First-principles data

BEEF-vdW predicts that Ta2V2GaGe (tantalum vanadium gallium germanide) in C2/m (remark: doubtful: it includes the strain energy of another functional's geometry) has a TaVGa–TaVGe mixing energy (Imma endmembers as reference) of -17 meV/atom.
BEEF-vdW predicts that Ta4V4Ga3Ge in P2/m (remark: doubtful: it includes the strain energy of another functional's geometry) has a TaVGa–TaVGe mixing energy (Imma endmembers as reference) of -9.817 meV/atom.